We ran rev-vdW-DF2 on CH3OH on Si-terminated NbSi2(10-12) (remark: this method missed its lab check on binding energies) and found that its harmonic ΔG_ads at 200 °C, 10 Pa is 0.59 eV, its harmonic ΔG_ads at 300 °C, 10 Pa is 0.82 eV and its harmonic ΔG_ads at 400 °C, 10 Pa is 1.05 eV.